Formula  Symmetry  Functional  ΔH$_f$ [eV/atom]
monoclinic Ba$_2$NdBiO$_6$  C2/m  r2SCANh  -2.58
monoclinic V$_5$F$_{18}$  C2/m  r2SCAN+U  -3.04